Simulation summary

MS2 predicts that lanthanum gold oxide (LaAuO₂) (P2/c) (remark: doubtful: it includes the strain energy of another functional's geometry) has a formation energy of -2.25 eV per atom.